Crystal  Symmetry  Case  Theory  Surface energy [J m-2]
YRh2Ge2  I4/mmm  (104) surface  r2SCAN  1.38